Calculated properties

PBEsol gives CuRhW$_{2}$ [I4/mmm] a ρ(300 K) of 51.2 micro-ohm cm. r2SCAN gives HfPd2P2 [P-3m1] a ρ(300 K) of 25.1 micro-ohm cm. r2SCAN predicts that AlInNb$_{4}$C$_{2}$ [P$\bar{6}$m2] has a ρ(300 K) of 23.9 micro-ohm cm. PBEsol gives AuPd$_{2}$Sr [R$\bar{3}$m] a ρ(300 K) of 9.8 micro-ohm cm. r2SCAN predicts that Ni$_{2}$Zr$_{2}$GeSi [P4mm] has a ρ(300 K) of 32.5 micro-ohm cm. PBEsol predicts that Ta5VCN2 [P3m1] has a ρ(300 K) of 27.6 micro-ohm cm. PBEsol gives MoTa$_{3}$ [Cmmm] a ρ(300 K) of 11.8 micro-ohm cm. PBEsol gives MgSi [Pnma] a ρ(300 K) of 40.1 micro-ohm cm. r2SCAN predicts that Y3Pd2Ga [P4/mmm] has a ρ(300 K) of 23.0 micro-ohm cm. PBEsol predicts that Ru$_{2}$Sc$_{3}$Mg [P4/mmm] has a ρ(300 K) of 12.5 micro-ohm cm. PBEsol gives YAu2Si2 [I4/mmm] a ρ(300 K) of 16.9 micro-ohm cm. PBEsol gives InNi$_{6}$Sb [P$\bar{6}$m2] a ρ(300 K) of 13.2 micro-ohm cm. PBEsol predicts that MoTa$_{2}$Nb [Fm$\bar{3}$m] has a ρ(300 K) of 9.7 micro-ohm cm. r2SCAN gives Al$_{3}$Au$_{2}$Sr [P6/mmm] a ρ(300 K) of 12.3 micro-ohm cm. r2SCAN predicts that Rh$_{2}$LuCa [P4/mmm] has a ρ(300 K) of 3.2 micro-ohm cm. PBEsol gives TiZr$_{2}$WN$_{4}$ [Pmm2] a ρ(300 K) of 35.3 micro-ohm cm. r2SCAN predicts that MgSi$_{2}$ [R$\bar{3}$m] (in the unit cell of MgGe$_{2}$) has a ρ(300 K) of 41.3 micro-ohm cm. r2SCAN gives ScYInGa [P4mm] (on the lattice of LaYInGa) a ρ(300 K) of 57.5 micro-ohm cm. PBEsol predicts that MoTa$_{3}$AsP$_{3}$ [Amm2] has a ρ(300 K) of 24.1 micro-ohm cm. PBEsol predicts that MgBa$_{2}$ [I4/mmm] (in the unit cell of Ba$_{2}$Al) has a ρ(300 K) of 78.7 micro-ohm cm. r2SCAN predicts that RuTi$_{2}$ [I4/mmm] has a ρ(300 K) of 23.1 micro-ohm cm. PBEsol predicts that RhNbTaTi [F$\bar{4}$3m] (in the unit cell of TiTaMoRh) has a ρ(300 K) of 19.8 micro-ohm cm. r2SCAN predicts that Ir$_{4}$YLa [F$\bar{4}$3m] has a ρ(300 K) of 77.8 micro-ohm cm. PBEsol predicts that AuBa [R$\bar{3}$m] has a ρ(300 K) of 35.3 micro-ohm cm.